First-principles data

- LiRh2Si2 [P4/mbm]: HSE06 + spin-orbit coupling undoped Seebeck coefficient (a, 300 K) 1 μV/K, undoped Seebeck coefficient (a, 600 K) 2 μV/K, undoped Seebeck coefficient (a, 900 K) 2 μV/K, undoped Seebeck coefficient (c, 300 K) 1 μV/K, undoped Seebeck coefficient (c, 600 K) 2 μV/K, undoped Seebeck coefficient (c, 900 K) 3 μV/K
- TlDyS2 [R-3m, no. 166]: r²SCAN + spin-orbit coupling undoped Seebeck coefficient (900 K) 406 μV/K
- ZnTa2N4 [Fd-3m, no. 227]: HSE06 + spin-orbit coupling undoped Seebeck coefficient (600 K) -453 μV/K, undoped Seebeck coefficient (900 K) -320 μV/K
- Sc2Ir5SiB2 [P4/mbm]: r²SCAN + spin-orbit coupling (remark: The undoped crystal's own electrons and holes change the coefficient by 10 μV/K or more up to 10²¹ per cm³ at 300 K, up to 10²¹ at 600 K and up to 10²¹ at 900 K, and the second set's often at heavier doping and lower temperature too. Those values, of which some even have their sign reversed, hang on the overlap, and on giving electrons and holes the same relaxation time. r2SCAN can close a real gap. HSE06 gives these bands no gap) undoped Seebeck coefficient (a, 300 K) -8 μV/K, undoped Seebeck coefficient (a, 600 K) -18 μV/K, undoped Seebeck coefficient (a, 900 K) -27 μV/K, undoped Seebeck coefficient (c, 300 K) -23 μV/K, undoped Seebeck coefficient (c, 600 K) -44 μV/K, undoped Seebeck coefficient (c, 900 K) -60 μV/K
- Ba6TeSe2S3 [C2/m]: r²SCAN + spin-orbit coupling undoped Seebeck coefficient (900 K) -588 μV/K
- Ag2SiTe3 [Cmc21, no. 36]: HSE06 + spin-orbit coupling undoped Seebeck coefficient (a, 600 K) -476 μV/K, undoped Seebeck coefficient (a, 900 K) -220 μV/K, undoped Seebeck coefficient (b, 600 K) -17 μV/K, undoped Seebeck coefficient (b, 900 K) 111 μV/K, undoped Seebeck coefficient (c, 600 K) 83 μV/K, undoped Seebeck coefficient (c, 900 K) 86 μV/K
- half-Heusler LuNiBi [F-43m]: HSE06 + spin-orbit coupling undoped Seebeck coefficient (300 K) -3 μV/K, undoped Seebeck coefficient (600 K) -19 μV/K, undoped Seebeck coefficient (900 K) -26 μV/K
- Y3In3TiS8 [R-3m]: HSE06 + spin-orbit coupling undoped Seebeck coefficient (300 K) 217 μV/K, undoped Seebeck coefficient (600 K) 154 μV/K, undoped Seebeck coefficient (900 K) 137 μV/K